Relaxed structures from a DFT study of the reaction N-H* + Si2Cl6 → N-Si(SiCl3)Cl2* + HCl (first ligand exchange; SiCl3 = trichlorosilyl) on TiN(111), with a full layer of NH in the places of the next N

They can include metastable forms and reference structures, such as a clean host or a free molecule. Learned potentials proposed many of the starting structures, and made any amorphous part.

A slab (Cl6H12N48O12Si2Ti48), relaxed in r2SCAN+rVV10 with the first 48 atoms held:
128
Lattice="10.3475 0 0 -5.1737 8.9612 0 0 0 30" pbc="T T F"
O 1.725 0 6
O 6.898 0 6
O -0.862 1.494 6
O 4.311 1.494 6
O 1.725 2.987 6
O 6.898 2.987 6
O -0.862 4.481 6
O 4.311 4.481 6
O -3.449 5.974 6
O 1.725 5.974 6
O -0.862 7.468 6
O 4.312 7.468 6
Ti 3.449 0 6.95
Ti 8.623 0 6.95
Ti 0.862 1.494 6.95
Ti 6.036 1.494 6.95
Ti -1.725 2.987 6.95
Ti 3.449 2.987 6.95
Ti 0.862 4.481 6.95
Ti 6.036 4.481 6.95
Ti -1.725 5.974 6.95
Ti 3.449 5.974 6.95
Ti -4.311 7.468 6.95
Ti 0.862 7.468 6.95
N 0 0 8.169
N 5.174 0 8.169
N 2.587 1.494 8.169
N 7.761 1.494 8.169
N 0 2.987 8.169
N 5.174 2.987 8.169
N -2.587 4.481 8.169
N 2.587 4.481 8.169
N 0 5.974 8.169
N 5.174 5.974 8.169
N -2.587 7.468 8.169
N 2.587 7.468 8.169
Ti 1.725 0 9.389
Ti 6.898 0 9.389
Ti -0.862 1.494 9.389
Ti 4.311 1.494 9.389
Ti 1.725 2.987 9.389
Ti 6.898 2.987 9.389
Ti -0.862 4.481 9.389
Ti 4.311 4.481 9.389
Ti -3.449 5.974 9.389
Ti 1.725 5.974 9.389
Ti -0.862 7.468 9.389
Ti 4.312 7.468 9.389
N 3.45 0 10.61
N 8.623 0 10.611
N 0.862 1.494 10.611
N 6.036 1.494 10.61
N -1.724 2.988 10.611
N 3.449 2.988 10.611
N 0.863 4.481 10.612
N 6.036 4.481 10.61
N -1.724 5.974 10.611
N 3.449 5.974 10.611
N -4.311 7.468 10.61
N 0.863 7.467 10.611
Ti 0.001 0 11.833
Ti 5.174 0.001 11.833
Ti 2.587 1.494 11.833
Ti 7.76 1.494 11.834
Ti 0.001 2.988 11.837
Ti 5.174 2.988 11.832
Ti -2.587 4.481 11.834
Ti 2.588 4.481 11.837
Ti 0 5.975 11.837
Ti 5.175 5.975 11.833
Ti -2.587 7.468 11.832
Ti 2.588 7.469 11.836
N 4.312 1.494 13.05
N -3.449 5.975 13.05
N 1.724 0 13.05
N 6.898 0.001 13.052
N -0.863 1.493 13.051
N 1.724 2.987 13.054
N 6.898 2.986 13.05
N -0.862 4.48 13.054
N 4.311 4.481 13.051
N 1.724 5.974 13.055
N -0.862 7.467 13.051
N 4.312 7.468 13.052
Ti 8.626 0.004 14.285
Ti 0.865 1.495 14.285
Ti 6.037 1.494 14.284
Ti -1.725 2.99 14.285
Ti 3.449 2.985 14.286
Ti 0.863 4.482 14.296
Ti 6.032 4.48 14.278
Ti -1.726 5.973 14.286
Ti 3.45 5.977 14.287
Ti -4.311 7.469 14.283
Ti 0.865 7.47 14.287
Ti -1.723 8.957 14.278
N 0.001 0.001 15.358
N 5.173 0.001 15.353
N 2.589 1.491 15.353
N 7.761 1.495 15.358
N 0 2.986 15.355
N 5.173 2.987 15.357
N 2.588 4.482 15.357
N 7.757 4.481 15.353
N 0 5.976 15.357
N 5.175 5.974 15.353
N -2.586 7.467 15.358
N 2.588 7.47 15.353
H 0.001 0 16.373
H 5.162 0.02 16.366
H 2.596 1.462 16.366
H 7.76 1.494 16.373
H -0.011 2.968 16.368
H 5.174 2.989 16.372
H 2.622 4.47 16.37
H 7.73 4.475 16.366
H -0.026 5.998 16.37
H 5.198 5.974 16.366
H -2.585 7.469 16.372
H 2.595 7.482 16.367
Cl 1.84 2.826 18.645
Cl -1.041 4.472 18.648
Cl 3.692 6.07 18.664
Cl 0.812 7.715 18.669
Si 0.741 4.243 19.608
Si 1.908 6.288 19.622
Cl 0.394 3.633 21.517
Cl 2.248 6.877 21.539

A slab (Cl6H12N48O12Si2Ti48), relaxed in r2SCAN+rVV10 with the first 48 atoms held:
128
Lattice="10.3475 0 0 -5.1737 8.9612 0 0 0 30" pbc="T T F"
O 1.725 0 6
O 6.898 0 6
O -0.862 1.494 6
O 4.311 1.494 6
O 1.725 2.987 6
O 6.898 2.987 6
O -0.862 4.481 6
O 4.311 4.481 6
O -3.449 5.974 6
O 1.725 5.974 6
O -0.862 7.468 6
O 4.312 7.468 6
Ti 3.449 0 6.95
Ti 8.623 0 6.95
Ti 0.862 1.494 6.95
Ti 6.036 1.494 6.95
Ti -1.725 2.987 6.95
Ti 3.449 2.987 6.95
Ti 0.862 4.481 6.95
Ti 6.036 4.481 6.95
Ti -1.725 5.974 6.95
Ti 3.449 5.974 6.95
Ti -4.311 7.468 6.95
Ti 0.862 7.468 6.95
N 0 0 8.169
N 5.174 0 8.169
N 2.587 1.494 8.169
N 7.761 1.494 8.169
N 0 2.987 8.169
N 5.174 2.987 8.169
N -2.587 4.481 8.169
N 2.587 4.481 8.169
N 0 5.974 8.169
N 5.174 5.974 8.169
N -2.587 7.468 8.169
N 2.587 7.468 8.169
Ti 1.725 0 9.389
Ti 6.898 0 9.389
Ti -0.862 1.494 9.389
Ti 4.311 1.494 9.389
Ti 1.725 2.987 9.389
Ti 6.898 2.987 9.389
Ti -0.862 4.481 9.389
Ti 4.311 4.481 9.389
Ti -3.449 5.974 9.389
Ti 1.725 5.974 9.389
Ti -0.862 7.468 9.389
Ti 4.312 7.468 9.389
N 3.449 0 10.61
N 8.623 0 10.611
N 0.862 1.495 10.61
N 6.037 1.494 10.611
N -1.724 2.988 10.611
N 3.45 2.988 10.611
N 0.862 4.481 10.611
N 6.036 4.481 10.611
N -1.725 5.974 10.611
N 3.449 5.974 10.611
N -4.312 7.468 10.611
N 0.862 7.468 10.611
Ti 0 0.002 11.833
Ti 5.172 0.001 11.833
Ti 2.588 1.493 11.832
Ti 7.761 1.494 11.835
Ti 0.001 2.988 11.835
Ti 5.176 2.988 11.834
Ti -2.587 4.481 11.836
Ti 2.586 4.481 11.836
Ti 0.001 5.974 11.834
Ti 5.175 5.974 11.835
Ti -2.585 7.469 11.833
Ti 2.587 7.47 11.835
N 1.726 0.001 13.05
N 4.311 1.492 13.05
N 6.899 0 13.051
N -0.863 1.494 13.052
N 1.724 2.988 13.051
N 6.898 2.988 13.054
N -0.862 4.48 13.052
N 4.313 4.481 13.052
N 1.724 5.973 13.052
N 6.898 5.973 13.052
N -0.863 7.468 13.051
N 4.311 7.469 13.05
Ti 3.45 0.001 14.287
Ti 8.627 0.002 14.29
Ti 0.865 1.498 14.281
Ti 6.038 1.491 14.282
Ti -1.724 2.987 14.285
Ti 3.449 2.987 14.279
Ti 0.861 4.484 14.292
Ti 6.035 4.479 14.297
Ti -1.728 5.976 14.28
Ti 3.448 5.975 14.285
Ti -4.31 7.469 14.279
Ti 0.862 7.468 14.282
N 0.003 0.001 15.351
N 5.174 0 15.358
N 2.588 1.495 15.356
N 7.761 1.492 15.359
N 0 2.988 15.359
N 5.172 2.984 15.355
N -2.587 4.481 15.359
N 2.588 4.48 15.352
N -0.002 5.975 15.357
N 5.172 5.978 15.352
N -2.588 7.469 15.356
N 2.587 7.467 15.351
H 0.04 0.001 16.364
H 2.588 1.496 16.371
H 7.754 1.493 16.373
H 5.144 2.941 16.367
H 0.001 2.982 16.373
H -2.554 4.487 16.373
H 2.606 4.471 16.366
H -0.023 5.996 16.37
H 5.171 6.009 16.365
H -2.589 7.463 16.371
H 2.573 7.475 16.365
H 0.001 8.958 16.373
Cl 5.752 4.522 18.523
Cl 1.761 5.779 18.674
Cl 3.939 8.284 18.671
Si 3.208 6.722 19.753
Si 4.936 5.238 20.244
Cl 4.191 3.695 21.339
Cl 6.362 6.22 21.313
Cl 2.414 7.408 21.496

A slab (Cl6H12N48O12Si2Ti48), relaxed in r2SCAN+rVV10 with the first 48 atoms held:
128
Lattice="10.3475 0 0 -5.1737 8.9612 0 0 0 30" pbc="T T F"
O 1.725 0 6
O 6.898 0 6
O -0.862 1.494 6
O 4.311 1.494 6
O 1.725 2.987 6
O 6.898 2.987 6
O -0.862 4.481 6
O 4.311 4.481 6
O -3.449 5.974 6
O 1.725 5.974 6
O -0.862 7.468 6
O 4.312 7.468 6
Ti 3.449 0 6.95
Ti 8.623 0 6.95
Ti 0.862 1.494 6.95
Ti 6.036 1.494 6.95
Ti -1.725 2.987 6.95
Ti 3.449 2.987 6.95
Ti 0.862 4.481 6.95
Ti 6.036 4.481 6.95
Ti -1.725 5.974 6.95
Ti 3.449 5.974 6.95
Ti -4.311 7.468 6.95
Ti 0.862 7.468 6.95
N 0 0 8.169
N 5.174 0 8.169
N 2.587 1.494 8.169
N 7.761 1.494 8.169
N 0 2.987 8.169
N 5.174 2.987 8.169
N -2.587 4.481 8.169
N 2.587 4.481 8.169
N 0 5.974 8.169
N 5.174 5.974 8.169
N -2.587 7.468 8.169
N 2.587 7.468 8.169
Ti 1.725 0 9.389
Ti 6.898 0 9.389
Ti -0.862 1.494 9.389
Ti 4.311 1.494 9.389
Ti 1.725 2.987 9.389
Ti 6.898 2.987 9.389
Ti -0.862 4.481 9.389
Ti 4.311 4.481 9.389
Ti -3.449 5.974 9.389
Ti 1.725 5.974 9.389
Ti -0.862 7.468 9.389
Ti 4.312 7.468 9.389
N 3.449 0 10.611
N 8.623 0 10.611
N 0.862 1.494 10.611
N 6.036 1.494 10.611
N -1.724 2.987 10.611
N 3.449 2.988 10.611
N 0.863 4.481 10.611
N 6.036 4.481 10.611
N -1.725 5.974 10.611
N 3.449 5.975 10.611
N -4.312 7.468 10.611
N 0.863 7.468 10.611
Ti 0 0 11.836
Ti 5.174 0.001 11.834
Ti 2.588 1.494 11.834
Ti 7.761 1.494 11.834
Ti 0 2.988 11.834
Ti 5.174 2.987 11.833
Ti -2.586 4.481 11.833
Ti 2.587 4.481 11.835
Ti 0 5.974 11.834
Ti 5.174 5.975 11.836
Ti -2.586 7.469 11.834
Ti 2.588 7.469 11.837
N 1.725 0 13.052
N 6.898 0 13.052
N -0.863 1.493 13.052
N 4.311 1.493 13.051
N 1.724 2.987 13.051
N 6.898 2.987 13.05
N -0.862 4.481 13.051
N 4.311 4.48 13.052
N -3.449 5.974 13.051
N 1.725 5.974 13.052
N -0.862 7.468 13.051
N 4.311 7.468 13.055
Ti 3.449 0.001 14.284
Ti 8.624 0.002 14.289
Ti 0.865 1.497 14.283
Ti 6.036 1.492 14.283
Ti -1.723 2.988 14.283
Ti 3.451 2.988 14.284
Ti 0.862 4.483 14.285
Ti 6.037 4.479 14.283
Ti -1.726 5.973 14.283
Ti 3.45 5.976 14.29
Ti -4.312 7.469 14.289
Ti 0.861 7.468 14.283
N 0.001 0.002 15.355
N 5.174 0 15.357
N 2.587 1.494 15.357
N 7.76 1.495 15.354
N 0 2.987 15.356
N 5.174 2.987 15.357
N -2.587 4.481 15.357
N 2.586 4.48 15.354
N 0 5.974 15.356
N 5.175 5.973 15.355
N -2.585 7.468 15.354
N 2.585 7.468 15.355
H 0.014 0.025 16.369
H 5.176 0.001 16.372
H 2.587 1.492 16.371
H 7.755 1.51 16.368
H -0.003 2.985 16.371
H 5.175 2.988 16.371
H -2.588 4.482 16.371
H 2.579 4.469 16.368
H -0.001 5.975 16.371
H 5.19 5.952 16.369
H -2.572 7.464 16.368
H 2.56 7.469 16.369
Cl 8.474 0.144 18.688
Cl 3.403 5.779 18.688
Cl -4.115 7.53 18.688
Si 4.312 7.472 19.361
Si 4.312 7.472 21.686
Cl 0.044 0.204 22.356
Cl 5.325 5.841 22.357
Cl 2.393 7.41 22.357

A slab (Cl6H12N48O12Si2Ti48), relaxed in r2SCAN+rVV10 with the first 48 atoms held:
128
Lattice="10.3475 0 0 -5.1737 8.9612 0 0 0 30" pbc="T T F"
O 1.725 0 6
O 6.898 0 6
O -0.862 1.494 6
O 4.312 1.494 6
O 1.725 2.987 6
O 6.898 2.987 6
O -0.862 4.481 6
O 4.312 4.481 6
O -3.449 5.974 6
O 1.725 5.974 6
O -0.862 7.468 6
O 4.312 7.468 6
Ti 3.449 0 6.95
Ti 8.623 0 6.95
Ti 0.862 1.494 6.95
Ti 6.036 1.494 6.95
Ti -1.725 2.987 6.95
Ti 3.449 2.987 6.95
Ti 0.862 4.481 6.95
Ti 6.036 4.481 6.95
Ti -1.725 5.974 6.95
Ti 3.449 5.974 6.95
Ti -4.312 7.468 6.95
Ti 0.862 7.468 6.95
N 0 0 8.17
N 5.174 0 8.17
N 2.587 1.494 8.17
N 7.761 1.494 8.17
N 0 2.987 8.17
N 5.174 2.987 8.17
N -2.587 4.481 8.17
N 2.587 4.481 8.17
N 0 5.974 8.17
N 5.174 5.974 8.17
N -2.587 7.468 8.17
N 2.587 7.468 8.17
Ti 1.725 0 9.389
Ti 6.898 0 9.389
Ti -0.862 1.494 9.389
Ti 4.312 1.494 9.389
Ti 1.725 2.987 9.389
Ti 6.898 2.987 9.389
Ti -0.862 4.481 9.389
Ti 4.312 4.481 9.389
Ti -3.449 5.974 9.389
Ti 1.725 5.974 9.389
Ti -0.862 7.468 9.389
Ti 4.312 7.468 9.389
N 3.449 0 10.611
N 8.624 0.001 10.611
N 0.863 1.494 10.61
N 6.036 1.494 10.612
N -1.724 2.988 10.611
N 3.45 2.987 10.611
N 0.863 4.481 10.612
N 6.036 4.481 10.61
N -1.724 5.974 10.611
N 3.45 5.975 10.612
N -4.311 7.468 10.611
N 0.863 7.468 10.61
Ti 0.002 0.001 11.834
Ti 5.174 0.001 11.834
Ti 2.587 1.494 11.834
Ti 7.761 1.494 11.834
Ti 0.001 2.987 11.835
Ti 5.175 2.989 11.834
Ti -2.587 4.482 11.834
Ti 2.587 4.48 11.836
Ti 0 5.975 11.835
Ti 5.176 5.974 11.835
Ti -2.587 7.468 11.834
Ti 2.587 7.47 11.835
N 1.725 -0.001 13.052
N 6.898 0.001 13.052
N -0.862 1.494 13.051
N 4.312 1.493 13.052
N 1.724 2.988 13.053
N 6.898 2.986 13.052
N -0.862 4.481 13.052
N 4.312 4.48 13.051
N -3.449 5.974 13.053
N 1.724 5.973 13.052
N -0.863 7.468 13.051
N 4.313 7.468 13.051
Ti 8.625 0.004 14.284
Ti 0.865 1.497 14.284
Ti 6.037 1.491 14.289
Ti -1.723 2.99 14.283
Ti 3.451 2.987 14.284
Ti 0.864 4.483 14.29
Ti 6.036 4.48 14.284
Ti -1.727 5.974 14.284
Ti 3.45 5.975 14.284
Ti -4.313 7.47 14.289
Ti 0.862 7.467 14.283
Ti -1.725 8.96 14.285
N 2.588 7.468 15.349
N 0 0.003 15.355
N 2.588 1.494 15.356
N 7.763 1.494 15.356
N 0 2.988 15.358
N 5.174 2.987 15.358
N -2.587 4.481 15.357
N 2.589 4.481 15.355
N -0.001 5.975 15.355
N 5.173 5.973 15.355
N -2.587 7.468 15.359
N -0.001 8.959 15.356
H -0.007 0.018 16.369
H 2.588 1.493 16.371
H 7.777 1.497 16.37
H -0.003 2.984 16.373
H 5.174 2.987 16.373
H 2.605 4.478 16.369
H 7.76 4.478 16.371
H -0.011 5.989 16.369
H 5.168 5.959 16.369
H -2.582 7.467 16.374
H 2.586 7.471 16.362
H -0.009 8.948 16.37
Cl 6.804 0.178 18.699
Cl 1.628 5.811 18.698
Cl 4.511 7.472 18.691
Si 2.592 7.474 19.371
Si 2.6 7.473 21.696
Cl 8.736 0.175 22.364
Cl 3.563 5.81 22.363
Cl 0.682 7.473 22.374

A slab (Cl5H11N48O12Si2Ti48), relaxed in r2SCAN+rVV10 with the first 48 atoms held:
126
Lattice="10.3475 0 0 -5.1737 8.9612 0 0 0 30" pbc="T T F"
O 1.725 0 6
O 6.898 0 6
O -0.862 1.494 6
O 4.311 1.494 6
O 1.725 2.987 6
O 6.898 2.987 6
O -0.862 4.481 6
O 4.311 4.481 6
O -3.449 5.974 6
O 1.725 5.974 6
O -0.862 7.468 6
O 4.312 7.468 6
Ti 3.449 0 6.95
Ti 8.623 0 6.95
Ti 0.862 1.494 6.95
Ti 6.036 1.494 6.95
Ti -1.725 2.987 6.95
Ti 3.449 2.987 6.95
Ti 0.862 4.481 6.95
Ti 6.036 4.481 6.95
Ti -1.725 5.974 6.95
Ti 3.449 5.974 6.95
Ti -4.311 7.468 6.95
Ti 0.862 7.468 6.95
N 0 0 8.169
N 5.174 0 8.169
N 2.587 1.494 8.169
N 7.761 1.494 8.169
N 0 2.987 8.169
N 5.174 2.987 8.169
N -2.587 4.481 8.169
N 2.587 4.481 8.169
N 0 5.974 8.169
N 5.174 5.974 8.169
N -2.587 7.468 8.169
N 2.587 7.468 8.169
Ti 1.725 0 9.389
Ti 6.898 0 9.389
Ti -0.862 1.494 9.389
Ti 4.311 1.494 9.389
Ti 1.725 2.987 9.389
Ti 6.898 2.987 9.389
Ti -0.862 4.481 9.389
Ti 4.311 4.481 9.389
Ti -3.449 5.974 9.389
Ti 1.725 5.974 9.389
Ti -0.862 7.468 9.389
Ti 4.312 7.468 9.389
N 0.86 1.492 10.609
N 6.036 1.495 10.611
N 3.449 2.991 10.609
N 8.621 2.985 10.609
N 0.862 4.48 10.61
N 6.034 4.484 10.611
N -1.721 5.975 10.611
N 3.448 5.978 10.614
N -4.31 7.467 10.611
N 0.866 7.467 10.614
N -1.721 8.96 10.609
N 3.447 8.958 10.614
Ti 2.588 1.494 11.817
Ti 7.759 1.49 11.837
Ti -0.004 2.985 11.827
Ti 5.172 2.992 11.826
Ti -2.586 4.481 11.823
Ti 2.584 4.486 11.838
Ti 0.007 5.975 11.839
Ti 5.171 5.98 11.84
Ti -2.581 7.467 11.828
Ti 0.006 8.96 11.837
Ti 5.169 8.957 11.837
Ti 2.588 7.469 11.854
N 4.311 1.494 13.041
N 1.724 2.986 13.04
N 6.898 2.988 13.044
N -0.863 4.481 13.046
N -3.448 5.974 13.045
N -3.449 8.959 13.039
N 9.479 1.489 13.05
N 4.308 4.486 13.052
N 1.727 5.98 13.067
N -0.854 7.466 13.054
N 4.305 7.468 13.07
N 1.729 8.956 13.067
Ti 8.63 0.014 14.308
Ti 0.867 1.504 14.262
Ti 6.04 1.488 14.276
Ti -1.718 2.991 14.282
Ti 3.455 2.982 14.279
Ti 0.865 4.485 14.28
Ti 6.036 4.473 14.277
Ti -1.732 5.976 14.286
Ti 3.454 5.964 14.305
Ti 0.848 7.467 14.309
Ti 6.029 7.468 14.284
Ti -1.733 8.96 14.275
N 0.012 0 15.339
N 5.154 0.007 15.331
N 2.583 1.492 15.345
N 7.765 1.509 15.349
N 0.005 2.987 15.346
N 5.176 2.981 15.348
N 2.59 4.461 15.333
N 5.177 5.964 15.345
N -2.592 7.47 15.346
N 7.758 4.481 15.351
N -0.011 5.969 15.352
N 2.59 7.474 15.515
H 5.126 0.046 16.344
H 0.141 0.165 16.331
H 2.565 4.434 16.346
H 2.575 1.491 16.36
H 7.722 1.563 16.362
H 0.008 2.981 16.362
H 5.181 2.972 16.364
H 7.759 4.474 16.366
H -0.018 5.923 16.366
H 5.278 5.919 16.353
H -2.604 7.476 16.361
Si 2.639 7.519 17.182
Cl 6.685 0.069 18.122
Cl 1.883 5.816 18.144
Cl 6.155 6.693 18.47
Cl -0.001 0.886 18.58
Si 4.486 7.897 18.642
Cl 3.811 7.611 20.546

A slab (Cl5H11N48O12Si2Ti48), relaxed in r2SCAN+rVV10 with the first 48 atoms held:
126
Lattice="10.3475 0 0 -5.1737 8.9612 0 0 0 30" pbc="T T F"
O 1.725 0 6
O 6.898 0 6
O -0.862 1.494 6
O 4.311 1.494 6
O 1.725 2.987 6
O 6.898 2.987 6
O -0.862 4.481 6
O 4.311 4.481 6
O -3.449 5.974 6
O 1.725 5.974 6
O -0.862 7.468 6
O 4.312 7.468 6
Ti 3.449 0 6.95
Ti 8.623 0 6.95
Ti 0.862 1.494 6.95
Ti 6.036 1.494 6.95
Ti -1.725 2.987 6.95
Ti 3.449 2.987 6.95
Ti 0.862 4.481 6.95
Ti 6.036 4.481 6.95
Ti -1.725 5.974 6.95
Ti 3.449 5.974 6.95
Ti -4.311 7.468 6.95
Ti 0.862 7.468 6.95
N 0 0 8.169
N 5.174 0 8.169
N 2.587 1.494 8.169
N 7.761 1.494 8.169
N 0 2.987 8.169
N 5.174 2.987 8.169
N -2.587 4.481 8.169
N 2.587 4.481 8.169
N 0 5.974 8.169
N 5.174 5.974 8.169
N -2.587 7.468 8.169
N 2.587 7.468 8.169
Ti 1.725 0 9.389
Ti 6.898 0 9.389
Ti -0.862 1.494 9.389
Ti 4.311 1.494 9.389
Ti 1.725 2.987 9.389
Ti 6.898 2.987 9.389
Ti -0.862 4.481 9.389
Ti 4.311 4.481 9.389
Ti -3.449 5.974 9.389
Ti 1.725 5.974 9.389
Ti -0.862 7.468 9.389
Ti 4.312 7.468 9.389
N 3.453 -0.001 10.609
N 0.86 1.492 10.609
N 6.036 1.495 10.611
N 3.449 2.991 10.609
N 8.621 2.984 10.61
N 0.862 4.48 10.611
N 6.034 4.484 10.611
N -1.721 5.974 10.609
N 3.448 5.978 10.614
N -4.31 7.468 10.61
N 0.866 7.467 10.614
N 3.447 8.958 10.614
Ti 5.18 -0.001 11.837
Ti 2.587 1.495 11.817
Ti 7.758 1.489 11.84
Ti -0.002 2.983 11.827
Ti 5.173 2.993 11.828
Ti -2.586 4.482 11.823
Ti 2.585 4.488 11.838
Ti 0.004 5.975 11.838
Ti 5.17 5.979 11.839
Ti -2.582 7.466 11.826
Ti 5.171 8.957 11.837
Ti 2.586 7.468 11.854
N 1.725 0 13.04
N 4.313 1.495 13.039
N 1.725 2.986 13.041
N 6.898 2.988 13.045
N -0.863 4.48 13.044
N -3.449 5.973 13.046
N 9.482 1.487 13.052
N 4.309 4.488 13.054
N 1.727 5.98 13.067
N -0.856 7.465 13.05
N 4.304 7.467 13.067
N 1.727 8.956 13.069
Ti 8.631 0.012 14.304
Ti 0.866 1.502 14.279
Ti 6.041 1.488 14.284
Ti -1.718 2.993 14.277
Ti 3.455 2.98 14.275
Ti 0.865 4.487 14.277
Ti 6.038 4.475 14.286
Ti -1.73 5.979 14.281
Ti 3.458 5.963 14.31
Ti 0.849 7.467 14.308
Ti 6.032 7.469 14.278
Ti -1.733 8.959 14.262
N 0.016 0.013 15.333
N 5.169 0.01 15.339
N 2.591 1.491 15.345
N 7.768 1.502 15.345
N 0.004 2.992 15.348
N 5.174 2.982 15.346
N 2.591 4.461 15.331
N -0.015 5.971 15.349
N -2.589 7.472 15.346
N -2.586 4.478 15.351
N 5.184 5.968 15.352
N 2.58 7.467 15.515
H 0.052 0.003 16.346
H 4.961 0.04 16.331
H 2.573 4.416 16.344
H 2.596 1.482 16.36
H 7.757 1.611 16.352
H 0.008 2.998 16.364
H 5.176 2.968 16.361
H -2.582 4.484 16.366
H -0.042 5.909 16.362
H 5.229 5.987 16.366
H -2.589 7.478 16.362
Si 2.517 7.488 17.182
Cl 1.771 5.756 18.122
Cl 4.37 7.684 18.144
Cl 6.65 1.985 18.47
Cl -0.766 8.519 18.58
Si 1.267 8.899 18.642
Cl 1.852 8.456 20.547

A slab (Cl5H11N48O12Si2Ti48), relaxed in r2SCAN+rVV10 with the first 48 atoms held:
126
Lattice="10.3475 0 0 -5.1737 8.9612 0 0 0 30" pbc="T T F"
O 1.725 0 6
O 6.898 0 6
O -0.862 1.494 6
O 4.311 1.494 6
O 1.725 2.987 6
O 6.898 2.987 6
O -0.862 4.481 6
O 4.311 4.481 6
O -3.449 5.974 6
O 1.725 5.974 6
O -0.862 7.468 6
O 4.312 7.468 6
Ti 3.449 0 6.95
Ti 8.623 0 6.95
Ti 0.862 1.494 6.95
Ti 6.036 1.494 6.95
Ti -1.725 2.987 6.95
Ti 3.449 2.987 6.95
Ti 0.862 4.481 6.95
Ti 6.036 4.481 6.95
Ti -1.725 5.974 6.95
Ti 3.449 5.974 6.95
Ti -4.311 7.468 6.95
Ti 0.862 7.468 6.95
N 0 0 8.169
N 5.174 0 8.169
N 2.587 1.494 8.169
N 7.761 1.494 8.169
N 0 2.987 8.169
N 5.174 2.987 8.169
N -2.587 4.481 8.169
N 2.587 4.481 8.169
N 0 5.974 8.169
N 5.174 5.974 8.169
N -2.587 7.468 8.169
N 2.587 7.468 8.169
Ti 1.725 0 9.389
Ti 6.898 0 9.389
Ti -0.862 1.494 9.389
Ti 4.311 1.494 9.389
Ti 1.725 2.987 9.389
Ti 6.898 2.987 9.389
Ti -0.862 4.481 9.389
Ti 4.311 4.481 9.389
Ti -3.449 5.974 9.389
Ti 1.725 5.974 9.389
Ti -0.862 7.468 9.389
Ti 4.312 7.468 9.389
N 3.452 0 10.608
N 0.86 1.491 10.609
N 6.036 1.494 10.609
N 3.448 2.99 10.609
N 8.622 2.984 10.61
N 0.862 4.479 10.61
N 6.034 4.483 10.607
N -1.722 5.975 10.608
N 3.447 5.978 10.614
N -4.311 7.468 10.609
N 0.867 7.468 10.613
N 3.448 8.958 10.613
Ti 5.178 0.001 11.836
Ti 2.587 1.493 11.82
Ti 7.759 1.488 11.837
Ti -0.002 2.982 11.83
Ti 5.175 2.992 11.824
Ti -2.586 4.481 11.819
Ti 2.584 4.487 11.839
Ti 0.006 5.976 11.836
Ti 5.172 5.978 11.836
Ti -2.583 7.47 11.826
Ti 5.169 8.957 11.838
Ti 2.587 7.468 11.853
N 1.724 0.001 13.044
N 4.311 1.494 13.041
N 1.723 2.986 13.043
N 6.899 2.987 13.043
N -0.862 4.479 13.042
N 4.31 4.487 13.05
N -3.448 5.974 13.041
N -0.856 7.47 13.05
N 9.481 1.486 13.056
N 1.727 5.979 13.067
N 4.305 7.468 13.066
N 1.728 8.956 13.067
Ti 8.632 0.017 14.31
Ti 0.868 1.502 14.284
Ti 6.038 1.488 14.277
Ti -1.72 2.995 14.283
Ti 3.457 2.982 14.268
Ti 0.866 4.487 14.287
Ti 6.035 4.474 14.279
Ti -1.734 5.977 14.268
Ti 3.457 5.967 14.305
Ti 0.851 7.469 14.303
Ti 6.031 7.469 14.276
Ti -1.73 8.956 14.28
N 0.013 0.01 15.344
N 5.157 0.005 15.339
N 2.588 1.497 15.347
N 7.763 1.511 15.343
N 5.174 2.984 15.347
N -2.585 4.484 15.347
N 2.589 4.474 15.335
N -0.007 5.972 15.335
N 5.186 5.962 15.338
N -2.59 7.466 15.348
N 0.005 2.996 15.352
N 2.583 7.461 15.516
H 2.626 4.329 16.337
H -0.155 5.933 16.337
H 5.141 0.054 16.352
H 2.592 1.497 16.362
H 7.731 1.541 16.357
H 0.002 2.993 16.368
H 5.175 2.975 16.363
H -2.585 4.485 16.362
H 5.239 5.973 16.351
H -2.596 7.461 16.364
H -5.119 8.958 16.357
Si 2.55 7.409 17.183
Cl 6.798 0.082 18.126
Cl 4.428 7.411 18.127
Cl 2.391 3.888 18.598
Cl -0.452 5.576 18.603
Si 1.603 5.798 18.677
Cl 1.998 6.458 20.568
